Computed values

[r2SCAN meta-GGA] RbK4AgO2Te (P4/mmm, tetragonal): enthalpy of formation = -1.14 eV per atom
[DFT-LDA] CsScCdBr6 (P312, trigonal): enthalpy of formation = -1.73 eV per atom
[DFT-LDA] Sr2Ga3Al4Si (P-4m2, tetragonal) (remark: doubtful: it includes the strain energy of another functional's geometry): enthalpy of formation = -0.36 eV per atom
[HSE06 hybrid DFT] Pb2AlNbO6 (Fm-3m, cubic): enthalpy of formation = -2.16 eV per atom
[WC] Pb2AlTaO6 (Fm-3m, cubic): enthalpy of formation = -2.26 eV per atom
[HSE06 hybrid DFT] Ru2O5 (C2/m, monoclinic): enthalpy of formation = -0.64 eV per atom
[r2SCAN+rVV10] MgSc2Se4 (R-3m): enthalpy of formation = -1.58 eV per atom
[N12] ScMoB2 (Amm2): enthalpy of formation = -0.73 eV per atom
[DFT (PBEsol)] In3GaP4 (P3m1, trigonal): enthalpy of formation = -0.23 eV per atom
[mBEEF] B5N3As2 (Imm2, orthorhombic): enthalpy of formation = -0.26 eV per atom
[PET-OMat-S (machine-learned potential)] Sn2GeC5 (P3m1): enthalpy of formation = 1.14 eV per atom
[DFT-LDA] Fe6Co4MnNi (C2/m, monoclinic) (remark: doubtful: it includes the strain energy of another functional's geometry): enthalpy of formation = 0.08 eV per atom
[HSE06 hybrid DFT] AgHgAlTe3 (Cm, monoclinic): enthalpy of formation = -0.41 eV per atom
[HSE06 hybrid DFT] Ag2CuAl (Pmmm): enthalpy of formation = -0.02 eV per atom
[TPSS] Al4AsSb3 (R3m) (remark: doubtful: it includes the strain energy of another functional's geometry): enthalpy of formation = -0.19 eV per atom
[DFT (PBEsol)] SrGeP (P4/nmm, tetragonal): enthalpy of formation = -0.68 eV per atom